{"compound": "NiSi", "space_group": "No. 62", "system": "Zr substitutional on Si (Zr_Si)", "method": "RPBE", "remark": "not checked against measurements", "ΔEf relative to the most stable Zr site (Ni-rich limit set by E_f = 0 for a native defect) [eV]": 0.00, "ΔEf relative to the most stable Zr site (Si-rich limit set by E_f = 0 for a native defect) [eV]": 1.35, "formation energy relative to the most stable Zr site, at the midpoint of the chemical potential range [eV]": 0.00}